Compound	Space group	Functional	Voigt–Reuss–Hill shear modulus [GPa]	E_Hill [GPa]	Single-crystal elastic constant C11 [GPa]	Single-crystal elastic constant C12 [GPa]	Single-crystal elastic constant C13 [GPa]	Single-crystal elastic constant C33 [GPa]
NaIrTe2	P63/mmc	MACE-MPA-0+D3(BJ) (machine-learned potential)	19.04	50.06	102.3	46.18	23.10	50.48
HfZr3Ti2N6	P-3m1, trigonal	PET-OMat-S (machine-learned potential)	138.5	349.5	414.2	142.3	171.4	400.9